DFT results

Compound, System, Method, Si-F internuclear distance for the bond broken in going from reactants to products [Å], MBO(Si–F) for the bond broken during the reaction, Al-I internuclear distance for the bond broken in going from reactants to products [Å], MBO(Al–I) for the bond broken during the reaction, Si–I separation for the bond created by the reaction [Å], Mayer bond order for the silicon–iodine bond established in the course of the reaction
product complex for the gas-phase ligand-exchange reaction SiF4 + AlI3 → SiF3I + AlFI2, spin multiplicity 1, ωB97X-D3(BJ), 3.01, 0.04, 4.11, 0.00, 2.34, 1.35